Simulation summary

RPBE + dilute-defect thermodynamics gives W on the Al site (WAl) in Al₅W (P6₃22, hexagonal) (the 2b Al site) (remark: not checked against measurements) an effective defect formation energy in the stoichiometric compound at low temperature of 1.50 eV.

RPBE + dilute-defect thermodynamics gives off-center substitutional Si at the Y site in yttrium monosilicide (Cmcm, orthorhombic) (remark: not checked against measurements) an effective defect formation energy in the stoichiometric compound at low temperature of 2.58 eV.

PBEsol + dilute-defect thermodynamics gives a vacant Al site (VAl) in Al₂Ti (Cmmm, orthorhombic) (the 2b Al site, with the a axis shorter than b) (remark: not checked against measurements) an effective defect formation energy in the stoichiometric compound at low temperature of 1.75 eV.

r2SCAN + dilute-defect thermodynamics predicts that a vacant Au site (VAu) in purple gold (Fm-3m, cubic) (remark: not checked against measurements) has an effective defect formation energy in the stoichiometric compound at low temperature of 2.26 eV.